Compound & Theory & Remark & Result \\
\hline
RbHoSe2(11-20)/NaInSe2(10-11) stack & r2SCAN+rVV10 & - & work per unit area to separate the interface into two free surfaces 0.678 J/m^2; smallest cross-interface atomic separation 2.72 Å; interfacial dipole shift 0.218 eV \\
Cmcm TaB(010) on Pm-3m TbHg(110) & r2SCAN+rVV10 & - & work per unit area to separate the interface into two free surfaces 3.61 J/m^2; smallest cross-interface atomic separation 2.95 Å; work function difference (TaB minus TbHg) 0.924 eV \\
RbTmO2(0001)/ScVO4(100) stack & r2SCAN+rVV10 & - & work per unit area to separate the interface into two free surfaces 0.522 J/m^2; smallest cross-interface atomic separation 2.98 Å; interfacial dipole shift -3.47 eV \\
GeSe(100)/CdTe(110) stack & r2SCAN+rVV10 & - & work per unit area to separate the interface into two free surfaces 0.226 J/m^2; smallest cross-interface atomic separation 3.28 Å; interfacial dipole shift 0.219 eV \\
Fm-3m Al(100) on P-1 Bi4O7(100) & r2SCAN+rVV10 & this method failed a lab check: work of separation & work per unit area to separate the interface into two free surfaces 3.88 J/m^2 \\
Fm-3m KI(100) on Fd-3m Ge(111), fit 2 & r2SCAN+rVV10 & - & work per unit area to separate the interface into two free surfaces 0.363 J/m^2; smallest cross-interface atomic separation 3.03 Å; interfacial dipole shift -1.73 eV \\
Ta(110)/Li3P(0001) stack & r2SCAN+rVV10 & this method failed a lab check: work of separation & work per unit area to separate the interface into two free surfaces 1.33 J/m^2 \\
Cu3NbSe4(110)/ThO2(110) stack & r2SCAN+rVV10 & - & work per unit area to separate the interface into two free surfaces 0.918 J/m^2; smallest cross-interface atomic separation 1.88 Å; interfacial dipole shift 1.34 eV \\